[PBEsol ΔSCF on r2SCAN+rVV10 geometries] clean Cu(111), O atom (bonded to H and C; donating an H bond to O) of intact adsorbed acetylacetone (enol), coverage 1.14 per nm² (remark: its lab check passed, but had no case like this): core-level O 1s binding energy (from the Fermi level, calibrated to one measured line) = 532.84 eV